First-principles data

Task: estimate the transition-state theory on optB88-vdW//r2SCAN+rVV10 result for the reaction O-H* + MoO2Cl2 → O-MoO2Cl* + HCl at a full inhibitor layer of 2,2,6,6-tetramethyl-3,5-heptanedione (enol) (bound by Hthd + OH* → C11H19O2* + H2O; 1.4 per nm²) on a-SiO2 with an OH site density of 4.1 sites/nm² (surface cell area 1.45 nm², p = 10 Pa) (remark: not checked against measurements; one patch of a glass that a learned potential made; the reference layer relaxed to a lower form; the slab has a lower form; with estimated vibrations).
Answer: log10 of the net rate per site in s⁻¹ at 250 °C, for this reaction in the absence of competing ones -1.4, log10 of the net rate per site in s⁻¹ at 400 °C, for this reaction in the absence of competing ones -1.2 and log10 of the net rate per site in s⁻¹ at 550 °C, for this reaction in the absence of competing ones -1.1